Calculated properties

MnP-type NiSi (Pnma, #62), aluminum-on-silicon substitution (AlSi), 1 in every 16 substituted by PBE (remark: doubtful: the k-mesh, or the interpolation on it, may be too coarse) -> a-axis lattice constant 5.212 angstrom, length of lattice vector b 3.336 angstrom, cell length c 5.652 angstrom